Simulation summary

Formula, System, Functional, Remark, "Electron affinity χ of the positively poled surface, referenced to the bulk conduction band minimum [eV]", E_vac − E_CBM(bulk) at the negative polar face [eV]
"freestanding (100)-oriented Hf0.5Zr0.5O2 thin film 4 cation layers thick, cut from the ferroelectric orthorhombic Pca2_1 phase", "polar axis c, Hf and Zr in alternate planes, with 2 H2O taken up on each face per 26 Å² cell", r2SCAN+rVV10, not checked against measurements; sensitive to the arrangement of H; the k-mesh can miss a band edge, 1.58, 1.89